HSE run on RuPdZn2 in Fm-3m finished: lowest optical phonon at the zone centre (negative if imaginary) = 176.7 cm⁻¹
GGA-PBEsol run on copper molybdate-III (remark: not the ground state) finished: lowest optical phonon at the zone centre (negative if imaginary) = 97.28 cm⁻¹
vdW-DF-C09 run on Ag1 Ba4 in Pm-3m, no. 221 finished: lowest optical phonon at the zone centre (negative if imaginary) = 28.19 cm⁻¹
GGA-PBEsol run on Be1 Li1 P1 in P4/nmm, no. 129, uniaxial [001] strain of -0.75% finished: lowest optical phonon at the zone centre (negative if imaginary) = 195.8 cm⁻¹, mean lattice thermal conductivity at 300 K = 10.46 W/(m K), lattice thermal conductivity across the c axis at 300 K = 12.65 W/(m K), mean lattice thermal conductivity at 300 K with a single isotope of each element = 10.56 W/(m K)
MACE-MPA-0 (machine-learned potential) run on Pt6Ge2Si in P-62m finished: lowest optical phonon at the zone centre (negative if imaginary) = 36.53 cm⁻¹
PET-OMAD-S (machine-learned potential) run on Al4 La1 Y1 in F-43m, no. 216 finished: lowest optical phonon at the zone centre (negative if imaginary) = 116.2 cm⁻¹
r2SCAN+D4 run on spinel magnesium orthosilicate, +3% (110) biaxial strain, out-of-plane dimension fixed finished: lowest optical phonon at the zone centre (negative if imaginary) = 179.8 cm⁻¹, mean electronic relative permittivity = 2.929, long-wavelength refractive index (mean over directions) = 1.711; vs expt.: unstrained Mg2SiO4 (forsterite): refractive index 1.65 (at 589 nm, mean of principal indices)
LDA run on Au3In in P4/mmm finished: lowest optical phonon at the zone centre (negative if imaginary) = 74.43 cm⁻¹
r²SCAN run on spinel Zn2SnO4 in Fd-3m finished: lowest optical phonon at the zone centre (negative if imaginary) = 113.8 cm⁻¹
r²SCAN run on Ag1 Cd2 Ga1 Te4 in I-42m, no. 121 finished: lowest optical phonon at the zone centre (negative if imaginary) = 32.41 cm⁻¹
MACE-MPA-0 (machine-learned potential) run on Hf2 N4 V1 Zr1 in P3m1, no. 156 finished: lowest optical phonon at the zone centre (negative if imaginary) = 84.82 cm⁻¹
PET-MAD-S 1.6 (machine-learned potential) run on InAl3AsBi3 in Amm2 finished: lowest optical phonon at the zone centre (negative if imaginary) = 35.26 cm⁻¹, mean lattice thermal conductivity at 300 K = 12.19 W/(m K), mean lattice thermal conductivity at 300 K with a single isotope of each element = 12.19 W/(m K)
r²SCAN run on In2 Ni1 in Fm-3m, no. 225 finished: lowest optical phonon at the zone centre (negative if imaginary) = 139.3 cm⁻¹
BEEF-vdW run on PtTe2 in Pnnm finished: lowest optical phonon at the zone centre (negative if imaginary) = 26.83 cm⁻¹
HISS run on Au2 Hf1 in P6/mmm, no. 191 finished: lowest optical phonon at the zone centre (negative if imaginary) = 51.77 cm⁻¹
r²SCAN run on Bi2 Ca4 O1 in I4/mmm, no. 139, applied [100]–[001] shear of +1.5% finished: lowest optical phonon at the zone centre (negative if imaginary) = 54.75 cm⁻¹, mean electronic relative permittivity = 8.691, long-wavelength refractive index (mean over directions) = 2.948